{"formula": "amorphous HfF₄", "case": "ligand transfer F* + HI → I* + HF, which hands I to a top Hf atom (originally bonded to 6 F), 1.39 nm² cell", "xc": "r²SCAN+rVV10", "remark": "one site of one small amorphous model", "Bader charge of the reacting F atom at the transition state [e]": -0.69, "Bader charge of the reacting Hf atom at the transition state [e]": 2.84, "Bader charge of the reacting H atom at the transition state [e]": 0.29, "Bader charge of the reacting I atom at the transition state [e]": -0.18}